Computed values

r²SCAN run on orthorhombic strontium vanadium nitride (Sr3VN3) (Cmcm), neutral point defect v_Sr (site 1 of 2), periodic cell with 28 atoms finished: mean outward shift of the defect site's first shell of neighbours = 0.148 Å, largest shift of a host atom = 0.231 Å
r²SCAN run on rhombohedral calcium hafnium niobium nitride (Ca4HfNb3N8) (R-3m), neutral point defect V_N (next to 3 Ca and 3 Nb), periodic cell with 32 atoms finished: mean outward shift of the defect site's first shell of neighbours = 0.069 Å, largest shift of a host atom = 0.108 Å
r²SCAN run on trigonal rubidium technetium fluoride (Rb2TcF6) (P-3m1), neutral point defect V_Rb, periodic cell with 27 atoms finished: mean outward shift of the defect site's first shell of neighbours = 0.057 Å, largest shift of a host atom = 0.131 Å
HSE run on monoclinic Cs2GeSe3 (C2/m), neutral point defect V_Ge, periodic cell with 36 atoms finished: mean outward shift of the defect site's first shell of neighbours = -0.354 Å, largest shift of a host atom = 1.863 Å
r²SCAN run on ScAg8Zn4 (C2/m), neutral Zn-on-Ag antisite (14-fold site), 26-atom cell finished: mean outward shift of the defect site's first shell of neighbours = -0.019 Å, largest shift of a host atom = 0.145 Å
r²SCAN run on orthorhombic Hg3ZnS2Se2 (Cmm2), neutral point defect Hg_Zn, periodic cell with 32 atoms finished: mean outward shift of the defect site's first shell of neighbours = 0.189 Å, largest shift of a host atom = 0.232 Å
r²SCAN run on H-type La2Si2O7, neutral point defect V_Si (site 1 of 4), periodic cell with 44 atoms (remark: doubtful) finished: mean outward shift of the defect site's first shell of neighbours = -0.156 Å, largest shift of a host atom = 1.038 Å
r²SCAN+rVV10 run on trigonal TaMoS3Se (P-3m1), neutral point defect Se_S (site 3 of 3), periodic cell with 36 atoms finished: mean outward shift of the defect site's first shell of neighbours = 0.046 Å, largest shift of a host atom = 0.059 Å
r²SCAN+D3(BJ) run on monoclinic Hf2SnSe5Te (Cm), neutral point defect Sn_Hf (next to 5 Se and 1 Te), periodic cell with 27 atoms finished: mean outward shift of the defect site's first shell of neighbours = 0.042 Å, largest shift of a host atom = 0.107 Å
r²SCAN run on trigonal In5AlN4As2 (P3m1), neutral point defect V_N (site 1 of 4), periodic cell with 36 atoms finished: mean outward shift of the defect site's first shell of neighbours = -0.147 Å, largest shift of a host atom = 0.715 Å
r²SCAN run on tetragonal aluminum antimonide (AlSb) (P4_2/mnm), neutral point defect V_Al, periodic cell with 32 atoms finished: mean outward shift of the defect site's first shell of neighbours = -0.171 Å, largest shift of a host atom = 0.231 Å
r²SCAN run on TaNbC2 (R-3m), neutral Ta-on-Nb antisite, 32-atom cell finished: mean outward shift of the defect site's first shell of neighbours = -0.014 Å, largest shift of a host atom = 0.014 Å